Computed values

- 2H-tungsten diselenide, interstitial hydrogen paired with oxygen at the selenium position (H_{i}–O_{Se}), 2H polytype, at the measured lattice, charge -1, atom: Se with 3 W at 2.52 Å, 3.3 Å from the defect: PBEsol ΔSCF on r2SCAN geometries (remark: such values missed their lab check, which had only other elements; less sure, as charge may have moved towards the hole) Se 3d BE shift vs. pristine crystal -0.48 eV
- diamond cubic silicon (Fd-3m), zinc substitutional paired with a selenium substitutional (Zn_{Si}–Se_{Si}), charge 0, atom: Se with 3 Si at 2.45 Å and 1 Zn at 2.63 Å, part of the defect: PBEsol ΔSCF on r2SCAN geometries (remark: such values missed their lab check, which had only other elements; one k-point can split like atoms by about 0.3 eV; less sure, as charge may have moved towards the hole) Se 3d core-level binding energy shift relative to substitutional Se on the Si site in charge state 0 0.36 eV